r²SCAN run on CoNi2Cu in P4/mmm finished: density = 9.11 g/cm³, energy above competing phases = 77 meV/atom, cohesive energy = 4.42 eV/atom, states at Fermi level = 0.64 per eV per atom
r²SCAN run on ordered ScGa₀.₅Al₂.₅ in I4/mmm, tetragonal finished: density = 3.61 g/cm³, energy above competing phases = 1 meV/atom, cohesive energy = 4.09 eV/atom, states at Fermi level = 0.29 per eV per atom
PBEsol run on Bi₂La₄Sb in I4̄2d, tetragonal finished: density = 8.03 g/cm³, energy above competing phases = 0 meV/atom, states at Fermi level = 1.18 per eV per atom
r²SCAN run on Nb₆SiSb in Pm3̄, cubic finished: density = 8.37 g/cm³, energy above competing phases = 66 meV/atom, cohesive energy = 6.09 eV/atom, states at Fermi level = 1.16 per eV per atom
r2SCAN+rVV10 run on In₂SeS₂ in R3̄m, rhombohedral finished: density = 5.30 g/cm³, energy above competing phases = 33 meV/atom, cohesive energy = 3.52 eV/atom
r2SCAN+rVV10 run on BiLi₂SbSe₄ in C2, monoclinic finished: density = 5.74 g/cm³, energy above competing phases = 11 meV/atom, cohesive energy = 3.18 eV/atom
rev-vdW-DF2 run on HfNb2B2N2 in R-3m finished: density = 9.50 g/cm³, energy above competing phases = 91 meV/atom, states at Fermi level = 0.43 per eV per atom
r²SCAN run on Sn₂Be₁₂O₁₅ in P3m1, trigonal finished: density = 4.15 g/cm³, energy above competing phases = 84 meV/atom, cohesive energy = 5.94 eV/atom